1. InGaZnO4 quenched into the amorphous state at 3 K ps⁻¹, Ga atom (neighbours O at 1.81, 1.83 and 1.89 Å; H at 1.67 Å; nearest metal Zn at 3.01 Å; 1.67 Å from the defect) at an O vacancy holding two H (charge +2; as one H on metal and a hydroxyl; the missing O was bonded to 2 In and 1 Ga; nearest metals Ga at 1.9 Å, In at 2.0 Å, In at 2.3 Å, Ga at 3.3 Å and Zn at 3.6 Å): HSE06 ΔSCF on r²SCAN geometries (remark: not checked against measurements; a learned potential made the glass; without the cell's charged background, about 0.2 eV higher per unit of positive charge) core-level Ga 2p binding-energy shift (relative to its element's mean in the defect-free film) 0.22 eV
2. β-Ga2O3, Ga self-interstitial adjacent to In substituting for Ga, charge +1, on the Ga site with 6 O at 1.94 to 2.07 Å, atom: Ga with 4 O at 1.86 to 2.13 Å and 1 Ga at 2.26 Å, part of the defect: r²SCAN ΔSCF (remark: such values missed their lab check, which had only other elements) core-level Ga 2p binding-energy shift (relative to the mean over Ga's sites in the perfect crystal) -0.30 eV, initial-state part of the Ga 2p shift (relative to the mean over Ga's sites in the perfect crystal) 0.34 eV, final-state (screening) part of the Ga 2p shift (relative to the mean over Ga's sites in the perfect crystal) -0.64 eV